Compound & Symmetry & System & Method & Remark & Result \\
\hline
BiSbSeTe2 & - & neutral Te vacancy (site 4 of 4) in a sheet, 20-atom cell, from the pure elements & SevenNet-l3i5 (machine-learned potential) & - & defect formation energy 0.89 eV \\
ordered Sc$_{0.25}$In$_{0.75}$N & Pm$\bar{3}$m & neutral Sc self-interstitial ($\mathrm{Sc_{i}}$), 32-atom supercell, elemental reference states & DFT-PBE & doubtful: it includes the strain energy of another functional's geometry & defect formation energy 6.18 eV \\
Pt2Ag2MgPb & Imm2 & - & DFT-PBEsol & - & density of states within about 0.4 eV of the Fermi level 0.383 states/eV per atom \\
NiFeYSi$_2$(100) surface & I$\bar{4}$m2 & slab thickness = 7.7 Å & DFT-PBEsol & doubtful & calculated band gap 0.00 eV \\
ordered Mg$_{0.25}$Zn$_{0.75}$O & Pm$\bar{3}$m & - & vdW-DF-cx & - & volume 9.8 Å³/atom \\
HfZrO4 & Pc & (010) surface, 5.2 Å film & rev-vdW-DF2 & - & ionization energy 7.51 eV \\
Al$_5$Ag$_3$ & Amm2 & neutral Al vacancy (VAl) (site 1 of 4), 32-atom supercell, Al-rich conditions & MACE-MPA-0 (machine-learned potential) & - & defect formation energy 0.45 eV \\
ordered CdS$_{0.2}$Te$_{0.8}$ & R3m & - & DFT (LDA) & - & calculated widest gap near the Fermi level 0.201 eV; calculated gap between filled and empty levels 0.201 eV \\